DFT results

Q: What does HSE06+D3(BJ) give for a neutral Se monovacancy (V$_{Se}$) (site 5 of 9) in Ta$_{2}$Sn$_{3}$SSe$_{9}$ (P1, triclinic) (30-atom simulation cell)?
A: The calculated max. energy gap near E$_{F}$ is 0.617 eV and the calculated E$_{gap}$ (HOMO-LUMO) is 0.000 eV.

Task: estimate the vdW-DF result for Lu$_{2}$V$_{3}$O$_{8}$ (C2/m, monoclinic).
Answer: density of states within about 0.4 eV of the Fermi energy 0.506 states/eV per atom, spin polarisation near the Fermi level 97.89 % and largest local spin magnetic moment μ$_{spin}$ 1.627 μ_B